Simulation summary

Within r²SCAN, Se₆S₂ [Fddd, #70] is found to have a net spin moment of 0.00 μ_B/atom.